DFT results

DFT (r2SCAN) gives CsRhSe2 [R-3m, #166] a theoretical Eg of 1.05 eV.
PBEsol+DMFT predicts that HfCo5 [F-43m, #216] has a theoretical Eg of 0.00 eV.